First-principles data

HSEsol+SOC run on Cs2ZnF4 [I4/mmm] finished: lowest q = 0 optical phonon frequency ν_opt (minus sign if imaginary) = 62.97 cm^-1
PET-OMAD-S (machine-learned potential) run on Hg3ZnS2Se2 [Cmm2] finished: lowest q = 0 optical phonon frequency ν_opt (minus sign if imaginary) = 17.58 cm^-1
PET-OMat-S (machine-learned potential) run on Si2CGe [P-4m2] finished: lowest q = 0 optical phonon frequency ν_opt (minus sign if imaginary) = 86.70 cm^-1
SevenNet-0 (machine-learned potential) run on Mn3FeAl4 [P4/mmm], ε_biax = +3% in the (110) plane finished: lowest q = 0 optical phonon frequency ν_opt (minus sign if imaginary) = 93.66 cm^-1